| Compound | Space group | Method | Result |
|---|---|---|---|
| YCu<sub>9</sub>Si<sub>2</sub> | No. 141 | DFT-r2SCAN | average Bader volume of Y 15.1 Å³; average Bader volume of Cu 12.8 Å³; average Bader volume of Si 13.5 Å³ |
| Tl2F5 | C2/c | DFT-r2SCAN | average Bader volume of Tl 15.9 Å³; average Bader volume of F 13.1 Å³ |
| Mg4Ir2Au | I4/mmm | DFT-r2SCAN | average Bader volume of Mg 5.9 Å³; average Bader volume of Ir 34.3 Å³; average Bader volume of Au 30.2 Å³ |
| C<sub>16</sub>H<sub>20</sub>MnN<sub>6</sub>O<sub>8</sub> | No. 2 | r2SCAN+rVV10 | average Bader volume of Mn 10.6 Å³; average Bader volume of C 8.0 Å³; average Bader volume of O 17.0 Å³; average Bader volume of N 13.1 Å³; average Bader volume of H 4.0 Å³ |
| BaRh<sub>2</sub>Sn<sub>2</sub> | No. 14 | DFT-r2SCAN | average Bader volume of Ba 28.4 Å³; average Bader volume of Rh 24.0 Å³; average Bader volume of Sn 25.7 Å³ |
| Sc<sub>4</sub>RuZn<sub>3</sub> | No. 123 | DFT-r2SCAN | average Bader volume of Sc 11.7 Å³; average Bader volume of Ru 25.2 Å³; average Bader volume of Zn 24.0 Å³ |
| SrNiZn2 | R-3m | DFT-r2SCAN | average Bader volume of Sr 21.5 Å³; average Bader volume of Ni 21.4 Å³; average Bader volume of Zn 20.0 Å³ |
| NiAu<sub>6</sub>Zn<sub>3</sub> | No. 11 | DFT-r2SCAN | average Bader volume of Ni 11.3 Å³; average Bader volume of Au 18.6 Å³; average Bader volume of Zn 11.3 Å³ |
| MgCoF<sub>5</sub> | No. 71 | r2SCAN+U | average Bader volume of Mg 5.2 Å³; average Bader volume of Co 6.9 Å³; average Bader volume of F 15.1 Å³ |
| C18H12Cl4 | P21/c | r2SCAN+rVV10 | average Bader volume of C 10.5 Å³; average Bader volume of H 6.4 Å³; average Bader volume of Cl 29.0 Å³ |
| CoNi<sub>3</sub>Al<sub>4</sub> | No. 123 | DFT-r2SCAN | average Bader volume of Co 18.2 Å³; average Bader volume of Ni 17.6 Å³; average Bader volume of Al 5.6 Å³ |
| ScMnGe | No. 189 | DFT-r2SCAN | average Bader volume of Sc 11.6 Å³; average Bader volume of Mn 15.5 Å³; average Bader volume of Ge 24.7 Å³ |